Simulation summary

Q: What does r2SCAN+rVV10 give for Be4CdTe5 (I-4m2, No. 119)?
A: The calculated density is 5.31 g cm⁻³, the E_compound − E_competing phases is 34 meV per atom and the cohesive energy is 3.38 eV per atom.

Q: What does r²SCAN give for SnInCuSe4 (I-4, No. 82)?
A: The calculated density is 5.37 g cm⁻³, the E_compound − E_competing phases is 6 meV per atom and the cohesive energy is 3.31 eV per atom.
Experiment gives SnInCuSe4 (tetragonal) a density of 5.7 g/cm³ (experimental).

Task: estimate the r²SCAN result for zircon-type ScAsO4.
Answer: calculated density 4.41 g cm⁻³, E_compound − E_competing phases -113 meV per atom and cohesive energy 5.48 eV per atom

Task: estimate the r2SCAN+D4 result for CdAs2 (P-3m1, No. 164).
Answer: calculated density 6.71 g cm⁻³, E_compound − E_competing phases 218 meV per atom and density of states at the Fermi level 0.34 per eV per atom
In experiments on CdAs2 (I4122), the density is 5.8 g/cm³ (directly measured).

Task: estimate the r2SCAN+rVV10 result for orthorhombic Bi2Se3 (Pnma, No. 62).
Answer: calculated density 7.65 g cm⁻³, E_compound − E_competing phases 11 meV per atom and cohesive energy 3.07 eV per atom
Experiment gives Bi2Se3 (R-3m) a cohesive energy of 2.62 eV per atom (heats of formation). Experiment gives Bi2Se3 (tetradymite, R-3m) a density of 7.51 g/cm³.

Q: What does r²SCAN give for CaPtIn2 (Cmcm)?
A: The calculated density is 8.52 g cm⁻³, the E_compound − E_competing phases is -52 meV per atom, the cohesive energy is 3.96 eV per atom and the density of states at the Fermi level is 0.40 per eV per atom.

Q: What does r2SCAN+rVV10 give for Mo3Te3Se (R-3, No. 148)?
A: The calculated density is 7.17 g cm⁻³, the cohesive energy is 4.39 eV per atom and the density of states at the Fermi level is 0.512 per eV per atom.

Q: What does r²SCAN give for Ni16Nb6Si7 G phase?
A: The calculated density is 8.08 g cm⁻³, the E_compound − E_competing phases is -61 meV per atom, the cohesive energy is 5.63 eV per atom and the density of states at the Fermi level is 0.63 per eV per atom.

Task: estimate the r²SCAN result for AlCa2O3Br (P4/nmm, No. 129).
Answer: calculated density 3.74 g cm⁻³, E_compound − E_competing phases 10 meV per atom and cohesive energy 5.60 eV per atom

Q: What does r2SCAN+rVV10 give for Ag2AsSe3 (Imm2, No. 44)?
A: The calculated density is 5.80 g cm⁻³, the E_compound − E_competing phases is 54 meV per atom, the cohesive energy is 2.99 eV per atom and the density of states at the Fermi level is 0.48 per eV per atom.

Task: estimate the r²SCAN result for Dy2Pd2In (P4/mbm).
Answer: calculated density 9.99 g cm⁻³, E_compound − E_competing phases -18 meV per atom and density of states at the Fermi level 0.50 per eV per atom

Q: What does r2SCAN+rVV10 give for WC-type ZrSe (P-6m2, No. 187)?
A: The calculated density is 7.09 g cm⁻³, the E_compound − E_competing phases is -154 meV per atom, the cohesive energy is 5.93 eV per atom and the density of states at the Fermi level is 0.08 per eV per atom.

Task: estimate the r2SCAN+rVV10 result for SbAs3Te6 (Cm, No. 8).
Answer: calculated density 6.05 g cm⁻³, E_compound − E_competing phases 12 meV per atom and cohesive energy 2.71 eV per atom

Task: estimate the r²SCAN result for LuNiAl2 (Cmcm).
Answer: calculated density 7.13 g cm⁻³, E_compound − E_competing phases -42 meV per atom, cohesive energy 4.72 eV per atom and density of states at the Fermi level 0.37 per eV per atom

Task: estimate the LAK result for In3PS3 (Pmn21, No. 31).
Answer: calculated density 4.00 g cm⁻³
As measured, In3PS3 (cubic) has a density of 4.99 g/cm³.

Q: What does r²SCAN give for IrN2 (P21/c)?
A: The calculated density is 13.31 g cm⁻³, the E_compound − E_competing phases is 323 meV per atom and the cohesive energy is 5.26 eV per atom.

Q: What does r²SCAN give for Al4CON2 (I-42m, No. 121)?
A: The calculated density is 3.16 g cm⁻³, the E_compound − E_competing phases is 73 meV per atom and the cohesive energy is 5.80 eV per atom.

Q: What does r²SCAN give for Gd5C2Cl9 (P21/c, No. 14)?
A: The calculated density is 4.40 g cm⁻³, the E_compound − E_competing phases is 1 meV per atom and the cohesive energy is 5.09 eV per atom.

Q: What does r²SCAN give for BeMgSi2P4 (I-4, No. 82)?
A: The calculated density is 2.36 g cm⁻³, the E_compound − E_competing phases is 52 meV per atom and the cohesive energy is 3.99 eV per atom.

Q: What does r²SCAN give for ordered Mg0.2Cd0.8O (P3m1, No. 156)?
A: The calculated density is 5.97 g cm⁻³, the E_compound − E_competing phases is 118 meV per atom and the cohesive energy is 3.49 eV per atom.

Q: What does r²SCAN give for CdZn3O4 (P3m1)?
A: The calculated density is 6.02 g cm⁻³ and the E_compound − E_competing phases is 56 meV per atom.

Task: estimate the r²SCAN result for TaV5C4 (C2/m).
Answer: calculated density 7.43 g cm⁻³, E_compound − E_competing phases 111 meV per atom, cohesive energy 6.71 eV per atom and density of states at the Fermi level 0.51 per eV per atom

Q: What does r²SCAN give for SmPtSi (I41md)?
A: The calculated density is 9.96 g cm⁻³, the E_compound − E_competing phases is -58 meV per atom and the density of states at the Fermi level is 0.62 per eV per atom.

Task: estimate the r2SCAN+U result for rock-salt MnO.
Answer: calculated density 5.38 g cm⁻³ and E_compound − E_competing phases -60 meV per atom
Measurements on it find a density of 5.4 g/cm³ (given as specific gravity).

Task: estimate the r²SCAN result for VFe (Fd-3m).
Answer: calculated density 7.24 g cm⁻³, E_compound − E_competing phases 33 meV per atom, cohesive energy 4.73 eV per atom and density of states at the Fermi level 0.32 per eV per atom

Q: What does r²SCAN give for B2 CoFe (Pm-3m, No. 221)?
A: The calculated density is 8.36 g cm⁻³, the E_compound − E_competing phases is -21 meV per atom, the cohesive energy is 4.90 eV per atom and the density of states at the Fermi level is 0.32 per eV per atom.
When it is measured, the density is 8.2 g/cm³ (wairauite).

Q: What does r2SCAN+U give for Y2CuGe4O12 (P-1)?
A: The calculated density is 4.78 g cm⁻³ and the E_compound − E_competing phases is 19 meV per atom.

Q: What does r2SCAN+U give for CuAs2O6 (C2/m, No. 12)?
A: The calculated density is 5.76 g cm⁻³ and the E_compound − E_competing phases is -16 meV per atom.

Task: estimate the r²SCAN result for Sc5GeTe4 (I4/m, No. 87).
Answer: calculated density 5.42 g cm⁻³, E_compound − E_competing phases 26 meV per atom, cohesive energy 4.58 eV per atom and density of states at the Fermi level 0.64 per eV per atom

Q: What does r²SCAN give for TiIn2O5 (Pnma, No. 62)?
A: The calculated density is 6.23 g cm⁻³, the E_compound − E_competing phases is 0 meV per atom and the cohesive energy is 5.36 eV per atom.
In the lab, TiIn2O5 (Pnma) shows a density of 6280 kg/m³.

Q: What does r²SCAN give for RbLaF4 (Pnma)?
A: The calculated density is 4.96 g cm⁻³, the E_compound − E_competing phases is -27 meV per atom and the cohesive energy is 5.37 eV per atom.

Q: What does r2SCAN+rVV10 give for InZr2Sc (P4/mmm, No. 123)?
A: The calculated density is 6.40 g cm⁻³, the E_compound − E_competing phases is 40 meV per atom, the cohesive energy is 5.00 eV per atom and the density of states at the Fermi level is 0.89 per eV per atom.